Simulation summary

At the DFT (PBEsol) level, a neutral N vacancy (site 2 of 8) in Ge3Si3N8 (space group Pm) (28-atom cell) shows a maximum local spin moment of 0.324 Bohr magnetons.